PBEsol gives Ag2HgGeTeSSe2 (No. 1) an energy of mixing from Ag2HgGeS2Se2 and Ag2HgGeTe2Se2 in the C2 structure of 7.481 meV/atom.